{"formula": "α-cristobalite SiO2(101) surface with 4.9 single silanol groups per nm²", "case": "band of the symmetric N-C stretch of CH3 bonded to N (2 modes per cell) at the reacting site after the step O-Mo(NMe2)3* → O-MoH(NMe2)2* + MeN=CH2 (earlier: Mo(NMe2)4 binds at O-H and loses NMe2 as HNMe2), cell area 1.6 nm²", "xc": "PBEsol", "remark": "such values missed their lab check in r2SCAN+rVV10; the product may have lower forms", "harmonic band position averaged over modes with intensities as weights [cm^-1]": 945}
{"formula": "(2×1) reconstruction of clean Si(001)", "case": "band of the antisymmetric Si-H stretch of SiH2 bonded to Cl and Ge (one mode per cell) at the reacting site after the step SiH3Cl(g) → SiH2Cl* + H* (at neighbouring atoms of two dimers in one row (bare Si and bare Ge)), cell area 2.4 nm²", "xc": "r²SCAN+rVV10", "remark": "the product may have lower forms", "harmonic frequency [cm^-1]": 2228, "anharmonic wavenumber ν̃_anh (Morse approximation) [cm^-1]": 2149, "harmonic band position after H → D exchange [cm^-1]": 1612}